Simulation summary

| compound | space group | functional | mean net atomic charge of Mg from Bader analysis [e] | mean net atomic charge of Co from Bader analysis [e] | mean net atomic charge of Rh from Bader analysis [e] | mean net atomic charge of C from Bader analysis [e] |
|---|---|---|---|---|---|---|
| MgCoRh2C | #123 | r2SCAN | 1.61 | 0.26 | -0.47 | -0.92 |